Q: What does r²SCAN give for Nb4InC2S (P-6m2)?
A: The DOS near EF (about ±0.2 eV) is 0.381 states/eV per atom.

Q: What does HSE03 give for Si3CSn2 (Imm2) (under biaxial strain of -0.75% in the (100) plane)?
A: The DOS near EF (about ±0.2 eV) is 0.073 states/eV per atom, the total energy per atom referenced to zero strain is 1.303 meV atom⁻¹ and the mean in-plane stress σ∥ (positive = tensile) is -1.465 GPa.

Q: What does LDA give for MgLaCu2P2 (P-3m1)?
A: The DOS near EF (about ±0.2 eV) is 0.272 states/eV per atom.

Task: estimate the HSE12s+SOC result for MgPtPdSi (Pmmm) (on the lattice of MgPtPdGe).
Answer: DOS near EF (about ±0.2 eV) 0.339 states/eV per atom and mean carrier speed at the Fermi energy 8.285 10⁵ m/s